Computed values

- 2H-AlN, defect pair of calcium substituting for aluminum and lithium substituting for aluminum, charge 0, spin 1/2, about C1 symmetry, nucleus: Ca with 5 N at 2.21 to 2.89 Å, part of the defect, 2.48 Å from the atom with the most spin: r2SCAN on HSE06 geometries (remark: the isotropic part lacks core polarization) isotropic ⁴³Ca hyperfine coupling a -4.71 MHz, axial ⁴³Ca hyperfine coupling b (A∥ = a + 2b) -1.59 MHz